Simulation summary

crystal & space group & case & method & remark & theoretical electronic band gap [eV] & expt. \\
\hline
Ba-Sr-Zn compound Ba$_{2}$Sr$_{2}$Zn & #123 & - & HSE06 & - & 0.00 & - \\
PbSnSeTe & #12 & - & HSE06 & - & 0.45 & - \\
ordered Mg$_{0.25}$Cd$_{0.75}$S & #215 & -2.4% biaxial strain in the (001) plane, other dimensions held & DD-PBE0 & - & 3.10 & - \\
Ta-Pb compound Ta$_{3}$Pb & #65 & - & r2SCAN & doubtful & 0.00 & Ta3Pb (Pm-3n): band gap 0 eV (a metal, no gap) \\